Computed values

Calculations on TlPdCl3 (Pm-3m) with r²SCAN+rVV10 yield an energy of formation of -0.94 eV/atom.